Calculated properties

DFT-PBEsol run on Sn2Cu in C2/m, #12 finished: ⟨d⟩ from the Cu site to its 10 NNs = 2.823 Å